| Formula | Case | Functional | Remark | Number of back bonds broken in the simulation cell |
|---|---|---|---|---|
| initially clean Al(110) after adsorption of 2.2 F atoms per nm² | 0.90 nm² cell | r²SCAN+rVV10 | - | 0.0 |
| Si(110):H, one H on each top Si atom, after substituting Br for 2.4 H per nm² | 1.25 nm² cell | r²SCAN+rVV10 | - | 0.0 |
| HF-adsorbed β-Ga2O3(010) (rearranged, initially clean, 10.2 molecules/nm²) | 1.37 nm² cell | r²SCAN+rVV10 | a rebuilt layer, which a real surface needn't reach | 16 |
| surface obtained from the bare (111) face of bixbyite-structured In2O3 by exchanging 5.1 O per nm² for 2 Cl apiece | 1.78 nm² cell | r²SCAN+rVV10 | a rebuilt layer, which a real surface needn't reach | 3 |
| cubic TaN(100) from a bare start, with 2.6 N per nm² substituted, each by 3 F | 0.77 nm² cell | r²SCAN+rVV10 | r2SCAN+rVV10's magnetism here may be an artefact; the starting surface has a lower form | 0.0 |
| α-quartz SiO2(0001) with 9.7 geminal silanols per nm², after adsorbing 0.7 HF per nm² | 1.44 nm² cell | r²SCAN+rVV10 | - | 0.0 |
| otherwise bare amorphous Al2O3 slab carrying 14.4 adsorbed HF per nm² | 1.11 nm² cell | r²SCAN+rVV10 | a rebuilt layer, which a real surface needn't reach; one patch of a glass that a learned potential made; the slab may be too thin | 18 |
| AlN(10-10) (initially clean) + 6.5 HF(ads) per nm² | 0.93 nm² cell | r²SCAN+rVV10 | - | 0.0 |
| 4H-SiC(0001), with one H on each top Si atom, after adsorbing 2.0 H per nm² | 0.98 nm² cell | r²SCAN+rVV10 | a rebuilt layer, which a real surface needn't reach; on the hexagonally stacked one of this polytype's two terraces | 1 |
| 2×1-reconstructed Si0.5Ge0.5(100) surface, one H per dimer atom, after 0.8 H per square nanometre are replaced by Cl | 1.23 nm² cell | r²SCAN+rVV10 | one random arrangement of the alloy | 0.0 |
| otherwise bare anatase TiO2(101) slab carrying 7.8 adsorbed HCl per nm² | 1.16 nm² cell | r²SCAN+rVV10 | - | 0.0 |
| fluorinated monoclinic HfO2(001), with 7.6 bridging F per nm², after adsorbing 7.6 HF per nm² | 1.05 nm² cell | r²SCAN+rVV10 | a rebuilt layer, which a real surface needn't reach; the starting surface has a lower form | 4 |
| initially clean Pt(111) after adsorption of 11.2 Br atoms per nm² | 0.80 nm² cell | r²SCAN+rVV10 | a rebuilt layer, which a real surface needn't reach; r2SCAN+rVV10's magnetism here may be an artefact | 9 |
| initially clean RuAl(110) after adsorption of 16.0 S atoms per nm² | 1.00 nm² cell | r²SCAN+rVV10 | a rebuilt layer, which a real surface needn't reach; r2SCAN+rVV10's magnetism here may be an artefact | 37 |
| initially clean Cu(110) after adsorption of 2.8 O atoms per nm² | 0.72 nm² cell | r²SCAN+rVV10 | a rebuilt layer, which a real surface needn't reach | 12 |
| initially clean Ir(111) after adsorption of 3.9 N atoms per nm² | 0.76 nm² cell | r²SCAN+rVV10 | - | 0.0 |